Simulation summary

With B3LYP-D4/C-PCM, we obtain for Zr-N scission by OH⁻ at an oxidized Zr nitride surface (aqueous, cluster model Zr(OH)₃-NHZr(OH)₃) (explicit solvation by 3 extra waters, 1 molar etchant, hydrolytic mechanism) (remark: this method missed its lab check; the metal has fewer neighbors than in many solids, so may react far more easily than its film; the metal may hold too few waters; ωB97M-V's barriers on metals are below measured ones; forms with a further bridge, which can be much lower, were left out) a Gibbs free energy rise ΔG (25 °C, between the two barrier-defining points of ωB97M-V) of 55.9 kJ mol⁻¹.
Calculations on a Cl atom (bonded to 2 F, and to O of the surface) of intact adsorbed ClF3 on hydroxylated wurtzite ZnO(0001), with 5.6 bridging OH per nm² (coverage 0.92 per nm²) with r²SCAN on r²SCAN+rVV10 geometries (remark: the slab has an unscreened polarization field; partly dissociated, with a bond stretched by over 18%; at best metastable, as a reacted form is lower; a bond of the surface opens; less sure, as electrons probably drifted into a level that the hole pulls down) yield a Bader charge of Cl with the core hole (hole charge included) of 1.06 e and a Bader electrons gained by the adsorbate upon core-hole creation (overestimates the charge transfer) of 0.70.
With r²SCAN molecular dynamics, we obtain for the recoil ejection of GeHSiCl3 from the surface of H-terminated Si₀.₅Ge₀.₅(100)-(2×1) (one H per dimer atom) after addition of 3.3 HCl per nm² (outward-normal kick to the whole GeHSiCl₃ group, 1 Ge-Ge and 1 Ge-Si bonds to the surface, Ge 3.46 Å below the highest atom, 1.22 nm² cell, 0 K, one trajectory, 9.963 eV recoil) a pull-back force on GeHSiCl₃ at 18.39 fs of 2.56 eV/Å, a pull-back force on GeHSiCl₃ at 35.99 fs of 3.13 eV/Å, a pull-back force on GeHSiCl₃ at 55.79 fs of 3.07 eV/Å, a pull-back force on GeHSiCl₃ at 90.99 fs of 0.60 eV/Å, a pull-back force on GeHSiCl₃ at 126.19 fs of 0.21 eV/Å and a pull-back force on GeHSiCl₃ at 137.19 fs of 0.74 eV/Å.
Calculations on the band of the umbrella of CH3 bonded to Si (3 modes per cell) at the reacting site after the step SiMe3(NMe2) → SiMe3* + NMe2* on clean (111) surface of rhodium (simulation cell of 1.0 nm²) with rev-vdW-DF2 (remark: not checked against measurements; the product may have lower forms) yield an absolute IR intensity A per cell (E-field perpendicular to the surface) of 2.0 km/mol.
With harmonic transition-state theory on RPBE//rev-vdW-DF2, we obtain for the reaction Al(C2H5)2(acac)* → Al(C2H5)2* + acac* on Al/Ru-terminated RuAl(110) (acac: acetylacetonate) a log10 kb (s⁻¹ per site, unit coverages) at 300 °C of 10.4 and a log10 of the reactive uptake coefficient per gas-surface collision at T = 300 °C of -14.0.
With ωB97X-D3(BJ), we obtain for the gas-phase protolysis Rh(EtCp)(chd) + HBr → Rh(chd)Br + EtCpH (EtCpH: 1-ethylcyclopentadiene, chd: 1,3-cyclohexadiene) a reaction entropy change ΔS at 298 K and a pressure of 1 bar of 53.1 J/(mol K) and a ΔZPVE from reactants to products of 8.8 kJ mol⁻¹.
Calculations on an O vacancy near the interface of nitrided SiO2 on 4H-SiC(11-20) (0.6 Å from interface 1 in a-SiO₂, coordinated by 2 Si) with HSE06 (remark: one site in one model; the defect moves or rebonds away from this site) yield a net spin magnetic moment in charge state -2 of 0.00 μB and a nearest Si–Si spacing across the vacancy for q = -2 of 2.96 Å.
With r²SCAN-D4/SMD//B3LYP-D4 with no outer waters, we obtain for the aqueous conversion of [La(C6H6O7)(H2O)7]⁺ (capped square antiprismatic, singlet, ligand bound by 2 carboxyl O, protonated at alcohol O and carboxyl O) to [La(C6H6O7)(H2O)5]⁺ (dodecahedral, singlet, ligand bound by 1 alcohol OH and 2 carboxyl O, protonated at carboxyl O and coordinated alcohol O) (balanced by liquid water; ligand, in any protonation state: citrate) (remark: not checked against measurements) a standard-state Gibbs free energy change (25 °C) of -10.7 kJ mol⁻¹.
With transition-state theory on RPBE//r²SCAN+rVV10, we obtain for the etch step (*Si)SiF3 + Cl(g) → *Si• + SiClF3(g) (Cl• breaking the last Si-Si back bond; once the site has reacted with 2 F2) on Si(111), with one F on each top Si atom (1.15 nm² cell) (remark: r2SCAN+rVV10 missed its lab check on barriers; an adsorbed atom starts beneath the surface; semilocal DFT tends to lower or remove radicals' barriers; without the halogen atom's spin-orbit coupling) a log10 of the rate of passing over the activation barrier in s⁻¹ per available site, gas reactant at 1 Torr, 25 °C of 1.1, a log10 of the rate of passing over the activation barrier in s⁻¹ per available site, gas reactant at 1 Torr, 250 °C of 2.5 and a log10 of the rate of passing over the activation barrier in s⁻¹ per available site, gas reactant at 1 Torr, 600 °C of 3.3.
With r²SCAN-D4/SMD//B3LYP-D4 with no outer waters and a literature proton hydration energy, we obtain for [Sr(C₃H₃O₄)(H₂O)₆]⁺ + H₂O ⇌ [Sr(C₃H₂O₄)(H₂O)₇] + H⁺ (aq) (ligand, in any protonation state: malonate) (remark: the same calculation in ωB97M-V/SMD missed its lab check; the method's mean absolute error on like measurements is 4.0 log units) an ionisation constant pKa at 25 °C of 6.9.
With PBEsol, we obtain for the band of the antisymmetric Si-Cl stretch of Cl bonded to Si (one mode per cell) at the reacting site before the step O-H* + O-Si(nPr)Cl2* → (O)2Si(nPr)Cl* + HCl (earlier: Si(nPr)Cl3 binds at O-H and loses Cl as HCl) on amorphous SiO₂ slab bearing 4.1 OH per square nanometer of surface (simulation cell of 1.5 nm²) (remark: not checked against measurements; one small patch, and a learned potential made the glass; rough, from few k-points) an integrated IR absorption intensity per cell, summed over both in-plane polarisations of 200 km/mol.
Calculations on the reaction O-H* + Ti(OMe)4 → O-Ti(OMe)3* + MeOH (first ligand exchange) on α-Al₂O₃(0001) hydroxylated to 15.3 bridging OH/nm² (simulation cell of area 1.37 nm²) with rev-vdW-DF2//r²SCAN+rVV10 (remark: not checked against measurements) yield an initial-state adsorption energy ΔE_ads (negative if energetically favourable) of -1.22 eV, a reaction energy with reactants and products at infinite separation of -0.63 eV, an E_rxn at the preferred site among those considered (non-interacting reactants to non-interacting products) of -0.98 eV, a reaction energy ΔE from non-interacting reactants to adsorbed products, desorption not included of -1.38 eV and a gaseous product desorption energy of 0.75 eV.